When a Cl-on-O substitution adjacent to a N-on-O substitution in monoclinic ZrO2 [P2_1/c, No. 14] (charge state +1, total spin 1/2, O sites with CN = 3 (avg. O–Zr 2.09 Å) and CN = 3 (avg. 2.09 Å), point group ≈ C1) is calculated with DD-PBE0 on HSE06 geometries (remark: this charge is never the stable one), the sum of Cl atomic spin populations is 0.00 electrons, the sum of N atomic spin populations is 0.85 electrons, the sum of O atomic spin populations is 0.15 electrons and the sum of Zr atomic spin populations is -0.01 electrons.